Simulation summary

Calculations on the strontium palladium germanide SrPd₂Ge [#166] with r²SCAN yield a formation energy per atom of -0.7 eV/atom.

With rev-vdW-DF2, we obtain for the copper telluride CuTe₅ [#164] a formation energy per atom of 0.0 eV/atom.

With r2SCAN+rVV10, we obtain for the magnesium selenide Mg₃Se₄ [#113] a formation energy per atom of -1.2 eV/atom.

Calculations on the potassium tungsten telluride KW₃Te₃ [#176] with r2SCAN+rVV10 yield a formation energy per atom of -0.4 eV/atom.

With r2SCAN+rVV10, we obtain for ZrSnGe₂Se₆ [#149] a formation energy per atom of -0.7 eV/atom.

With r²SCAN, we obtain for PrOs4B4 [P42/n] a formation energy per atom of -0.4 eV/atom.

Calculations on the yttrium boride Y₂B₅ [#14] with r²SCAN yield a formation energy per atom of -0.7 eV/atom.

With r2SCAN+rVV10, we obtain for NaGeVO₅ [#14] a formation energy per atom of -2.2 eV/atom.